## amorphous InGaZnO4 of low density (5.53 g/cm³), O atom (bonded to 2 Ga and 1 Zn; 2.72 Å from the defect) at an O vacancy (charge 0; the missing O was bonded to 1 In, 2 Ga and 1 Zn; nearest metals Ga at 1.7 Å, Zn at 1.8 Å, In at 2.4 Å, Ga at 2.5 Å and Ga at 3.4 Å)
DFT (r2SCAN) results
remark: not checked against measurements; a learned potential made the glass; with the core hole its sign may differ
initial-state O 1s core-level binding energy shift relative to the O average in the defect-free film: 0.15 eV
initial-state O 1s core-level binding energy shift relative to the same atom in the defect-free structure: 0.15 eV